{"formula": "Pd1 Rh2 Ru1(11-20) slab", "sg": "R-3m", "case": "6.7 Å film", "xc": "HSE12", "work function [eV]": 4.53}
{"formula": "Bi1 In1 Mg2(100) slab", "sg": "Pmmn", "case": "10.6 Å film", "xc": "vdW-DF3-opt1", "remark": "doubtful: the cells may differ in a second way, such as a distortion that only some of them made, so their differences needn't come from the stated change", "work function [eV]": 3.82}
{"formula": "Au3 Mg2 Ti1(101) slab", "sg": "P4/mmm", "case": "9.1 Å film", "xc": "GGA-PBEsol", "work function [eV]": 3.99}
{"formula": "Ge3 Si3 Ta2 Ti1(001) slab", "sg": "C2", "case": "13.3 Å film", "xc": "GGA-PBEsol", "work function [eV]": 4.29}
{"formula": "Al3 Ni2 Pd1(110) slab", "sg": "P4/mmm", "case": "8.2 Å film", "xc": "r2SCAN+rVV10", "work function [eV]": 4.85}
{"formula": "Mg2Sc2Ag3", "sg": "R-3m", "case": "(10-11) surface, 8.1 Å film", "xc": "rMS-RPBEl", "work function [eV]": 3.34}
{"formula": "P1 Sc1 Sr1", "case": "(100)-oriented film, about 10 Å thick (on the ordered crystal's own axes)", "xc": "HSE12s+SOC", "work function [eV]": 3.10}
{"formula": "Ni3 Si4(10-11) slab", "sg": "R-3m", "case": "9.3 Å film", "xc": "r²SCAN", "work function [eV]": 4.96}
{"formula": "Mo2 Si6 W1(001) slab", "sg": "Fmmm", "case": "6.8 Å film", "xc": "HSE06", "work function [eV]": 4.21}
{"formula": "Cu2 In1 Sc2(100) slab", "sg": "P4/mbm", "case": "14.3 Å film", "xc": "BEEF-vdW", "work function [eV]": 3.58}
{"formula": "Au1 Pt4", "case": "(101)-oriented film, about 10 Å thick ({531} on the underlying cubic axes), with Cu for the outermost Pt", "xc": "r²SCAN", "work function [eV]": 4.88}
{"formula": "As1 Cu1 Zn1(11-20) slab", "sg": "P63mc", "case": "6.2 Å film", "xc": "GGA-PBEsol", "work function [eV]": 5.00}
{"formula": "Au1 Sb1 Sn4(001) slab", "sg": "C2/c", "case": "11.8 Å film", "xc": "HISS", "work function [eV]": 4.30}
{"formula": "Nb2 Si1(101) slab", "sg": "I4/mcm", "case": "9.8 Å film", "xc": "GGA-PBEsol", "work function [eV]": 3.96}
{"formula": "GdLa2O3", "sg": "P-3m1", "case": "(10-10) surface, 9.2 Å film", "xc": "r²SCAN", "work function [eV]": 3.12}
{"formula": "As1 Ba1 Sb1(010) slab", "sg": "P21/m", "case": "8.5 Å film", "xc": "HISS", "remark": "doubtful", "work function [eV]": 3.59}